Relaxed structures from a DFT study of Br on O's site in ZnO (P63mc)

They can include metastable forms and reference structures, such as a clean host or a free molecule. Learned potentials proposed many of the starting structures, and made any amorphous part.

A periodic cell (BrO69Zn70, charge +1), relaxed in HSE06:
140
Lattice="0 11.2562 -5.221 8.1234 -8.4421 -5.221 -8.1234 -8.4421 -5.221" pbc="T T T"
O 0.021 -9.355 -13.706
O 0.016 -3.791 -13.699
Zn -1.625 -4.681 -13.06
Zn 0.048 -1.951 -13.062
Zn -3.25 -1.882 -13.054
Zn -0.008 -7.498 -13.044
Zn 1.628 -4.708 -13.037
Zn 3.26 -1.876 -13.027
O -1.578 -10.346 -11.164
O -3.249 -7.445 -11.16
O 0.011 -13.136 -11.074
O 1.629 -10.317 -11.057
O -0.017 -7.508 -11.059
O 3.248 -7.502 -11.069
O -1.623 -4.676 -11.075
O 1.616 -4.699 -11.062
O -3.25 -1.871 -11.071
O -0.004 -1.877 -11.082
O 1.621 0.946 -11.085
O 4.874 0.934 -11.051
O 3.251 -1.874 -11.04
O -4.907 0.915 -11.006
O -1.592 0.915 -11.006
Zn -0.001 -15.012 -10.462
Zn -1.616 -12.197 -10.464
Zn -0.002 -9.384 -10.455
Zn -1.63 -6.55 -10.454
Zn 3.251 -3.773 -10.469
Zn 1.611 -0.927 -10.466
Zn -3.25 1.875 -10.465
Zn 3.243 1.892 -10.469
Zn 6.505 1.892 -10.469
Zn 1.624 -12.19 -10.437
Zn 1.62 -6.576 -10.443
Zn -3.25 -3.752 -10.448
Zn 0.005 -3.751 -10.443
Zn -4.873 -0.979 -10.397
Zn -1.626 -0.979 -10.397
Zn 4.874 -0.936 -10.423
Zn -6.528 1.894 -10.398
Zn 0.029 1.894 -10.398
O -1.583 -12.264 -8.47
Br -3.251 -9.372 -8.52
O 0.069 -9.384 -8.464
O 3.281 -9.365 -8.464
O 1.617 -6.573 -8.459
O 4.874 -6.557 -8.465
O -4.909 -6.486 -8.46
O -1.59 -6.486 -8.46
O 3.248 -3.782 -8.486
O 6.5 -3.782 -8.486
O -6.528 -3.716 -8.462
O -3.25 -3.744 -8.458
O 0.029 -3.716 -8.462
O 1.603 -0.913 -8.485
O -3.25 1.873 -8.481
O 3.227 1.896 -8.488
O 6.521 1.896 -8.488
O 1.609 4.652 -8.478
O 4.874 4.691 -8.465
O 1.636 -12.2 -8.449
O -4.869 -0.944 -8.431
O -1.63 -0.944 -8.432
O 4.874 -0.936 -8.401
O -6.498 1.868 -8.434
O -0.001 1.867 -8.434
O -4.881 4.694 -8.425
O -1.618 4.694 -8.425
Zn 3.188 -1.913 -7.941
Zn 6.56 -1.913 -7.941
Zn 4.874 1.011 -7.936
Zn 1.704 -10.32 -7.843
Zn 4.874 -10.321 -7.821
Zn -0.003 -7.503 -7.83
Zn 3.254 -7.49 -7.845
Zn 1.624 -4.701 -7.839
Zn 4.874 -4.691 -7.837
Zn -4.913 -4.604 -7.824
Zn -1.587 -4.603 -7.824
Zn -6.506 -1.854 -7.816
Zn -3.25 -1.876 -7.808
Zn 0.006 -1.853 -7.816
Zn -4.865 0.938 -7.831
Zn -1.634 0.938 -7.831
Zn 1.632 0.944 -7.823
Zn -3.25 3.741 -7.845
Zn -0.004 3.734 -7.815
Zn 3.249 3.761 -7.838
Zn 1.575 6.491 -7.84
Zn -1.635 6.566 -7.806
Zn -1.256 -10.539 -7.677
Zn -3.249 -7.062 -7.669
O 3.252 -7.493 -5.862
O 6.496 -7.493 -5.862
O 1.613 -4.694 -5.853
O 3.203 -1.904 -5.943
O -3.249 3.742 -5.865
O 3.247 3.765 -5.853
O 1.628 6.565 -5.861
O 0.003 9.388 -5.864
O -6.488 -7.509 -5.848
O -3.25 -7.461 -5.777
O -0.011 -7.509 -5.848
O -4.873 -4.686 -5.843
O -1.627 -4.685 -5.843
O 4.874 -4.677 -5.848
O -3.249 -1.884 -5.834
O -0.005 -1.875 -5.836
Zn 4.874 -0.936 -5.806
O -1.624 0.94 -5.848
O 1.641 0.934 -5.838
O 0.008 3.743 -5.841
O -1.627 6.568 -5.819
Zn 1.625 -6.57 -5.241
Zn 4.874 -6.558 -5.23
Zn -4.909 -6.543 -5.171
Zn -1.59 -6.543 -5.171
Zn -3.25 -3.752 -5.203
Zn 3.24 -3.755 -5.243
Zn 0.001 -3.748 -5.216
Zn -4.867 -0.932 -5.227
Zn -1.632 -0.932 -5.227
Zn 1.626 -0.942 -5.233
Zn -3.249 1.875 -5.225
Zn 0.004 1.866 -5.222
Zn 3.254 1.891 -5.232
Zn -1.626 4.669 -5.248
Zn 1.62 4.691 -5.222
Zn 0.013 7.515 -5.245
O -3.25 -3.754 -3.219
O -0.012 -3.757 -3.228
O 3.206 -3.821 -3.249
O -1.657 -0.923 -3.243
O 1.555 -0.942 -3.243
O 0.008 1.869 -3.238
Zn -0.08 -1.878 -2.622
Zn 1.627 0.939 -2.609
Zn -1.63 0.952 -2.625
Zn 0 3.741 -2.618
Zn 2.878 -2.098 -2.455

A periodic cell (BrO69Zn70, charge +1), relaxed in DD-r2SCAN (23.1% exact exchange):
140
Lattice="0 11.1744 -5.1763 8.0644 -8.3808 -5.1763 -8.0644 -8.3808 -5.1763" pbc="T T T"
O 0.023 -9.285 -13.59
O 0.016 -3.767 -13.584
Zn 0.048 -1.94 -12.953
Zn -0.008 -7.443 -12.932
Zn 1.617 -4.676 -12.925
Zn -1.613 -4.647 -12.949
Zn -3.226 -1.869 -12.947
Zn 3.235 -1.862 -12.912
O -1.564 -10.273 -11.072
O -3.226 -7.387 -11.068
O 0.012 -13.042 -10.978
O 1.618 -10.243 -10.96
O -0.018 -7.455 -10.963
O 3.224 -7.448 -10.973
O 1.603 -4.666 -10.965
O -1.611 -4.642 -10.98
O -3.226 -1.858 -10.978
O -0.006 -1.863 -10.988
O 1.607 0.94 -10.992
O 4.838 0.925 -10.951
O 3.227 -1.86 -10.939
O -4.871 0.907 -10.908
O -1.582 0.907 -10.909
Zn 0 -14.905 -10.376
Zn -1.603 -12.109 -10.377
Zn -0.004 -9.318 -10.366
Zn -1.62 -6.503 -10.365
Zn 1.607 -6.53 -10.355
Zn -3.226 -3.726 -10.361
Zn 0.004 -3.723 -10.355
Zn 3.227 -3.748 -10.382
Zn 1.597 -0.919 -10.379
Zn -3.226 1.861 -10.375
Zn 3.217 1.879 -10.383
Zn 6.459 1.879 -10.383
Zn 1.612 -12.103 -10.348
Zn -4.837 -0.974 -10.308
Zn -1.616 -0.973 -10.308
Zn 4.838 -0.93 -10.326
Zn -6.48 1.88 -10.309
Zn 0.027 1.88 -10.309
Br -3.227 -9.304 -8.455
O -1.57 -12.178 -8.398
O 1.624 -12.112 -8.374
O 0.069 -9.317 -8.391
O 3.26 -9.297 -8.39
O 1.604 -6.526 -8.386
O 4.838 -6.51 -8.393
O -4.875 -6.437 -8.387
O -1.578 -6.437 -8.387
O 3.224 -3.758 -8.414
O 6.452 -3.758 -8.414
O -6.483 -3.687 -8.389
O -3.226 -3.719 -8.386
O 0.031 -3.687 -8.389
O -4.833 -0.939 -8.357
O -1.62 -0.939 -8.357
O 1.589 -0.904 -8.414
O -6.45 1.852 -8.359
O -3.226 1.858 -8.407
O -0.003 1.852 -8.359
O 3.2 1.883 -8.417
O 6.476 1.883 -8.417
O 1.595 4.614 -8.407
O 4.838 4.655 -8.393
O 4.838 -0.929 -8.317
O -4.846 4.66 -8.349
O -1.606 4.66 -8.349
Zn 3.159 -1.902 -7.879
Zn 6.517 -1.902 -7.879
Zn 4.838 1.009 -7.874
Zn 1.692 -10.245 -7.78
Zn 4.838 -10.248 -7.752
Zn -0.005 -7.45 -7.767
Zn 3.23 -7.435 -7.781
Zn 1.612 -4.669 -7.773
Zn 4.838 -4.657 -7.77
Zn -4.879 -4.568 -7.758
Zn -1.574 -4.568 -7.759
Zn -4.829 0.93 -7.765
Zn -1.624 0.93 -7.765
Zn 1.62 0.938 -7.756
Zn -3.226 3.713 -7.78
Zn 3.224 3.734 -7.773
Zn 1.563 6.441 -7.777
Zn -3.226 -1.866 -7.741
Zn -6.459 -1.839 -7.747
Zn 0.006 -1.839 -7.748
Zn -0.005 3.705 -7.749
Zn -1.624 6.518 -7.735
Zn -1.244 -10.467 -7.61
Zn -3.226 -7.006 -7.601
O 3.176 -1.892 -5.896
O -6.44 -7.456 -5.799
O -0.013 -7.456 -5.799
O 3.228 -7.439 -5.813
O 6.448 -7.439 -5.812
O -4.837 -4.653 -5.792
O -1.616 -4.653 -5.792
O 1.6 -4.661 -5.802
O 4.838 -4.643 -5.797
O -3.226 -1.873 -5.782
O -0.006 -1.862 -5.784
Zn 4.838 -0.929 -5.779
O -1.612 0.932 -5.797
O 1.63 0.926 -5.786
O -3.226 3.714 -5.815
O 0.009 3.714 -5.789
O 3.223 3.739 -5.804
O -1.615 6.521 -5.763
O 1.618 6.518 -5.812
O 0.005 9.32 -5.815
O -3.226 -7.408 -5.723
Zn 1.612 -6.524 -5.2
Zn 4.838 -6.511 -5.187
Zn -3.226 -3.727 -5.157
Zn 0 -3.722 -5.172
Zn 3.215 -3.728 -5.201
Zn -4.831 -0.926 -5.183
Zn -1.621 -0.926 -5.183
Zn 1.616 -0.937 -5.189
Zn -3.226 1.861 -5.182
Zn 0.005 1.851 -5.179
Zn 3.232 1.878 -5.188
Zn -1.615 4.633 -5.206
Zn 1.608 4.657 -5.178
Zn 0.015 7.462 -5.203
Zn -4.875 -6.496 -5.126
Zn -1.578 -6.496 -5.126
O 3.182 -3.797 -3.222
O -3.226 -3.728 -3.188
O -0.012 -3.731 -3.198
O -1.648 -0.916 -3.214
O 1.542 -0.936 -3.215
O 0.008 1.854 -3.21
Zn -0.081 -1.864 -2.604
Zn -1.618 0.946 -2.605
Zn 1.617 0.931 -2.591
Zn 0 3.712 -2.597
Zn 2.855 -2.087 -2.433
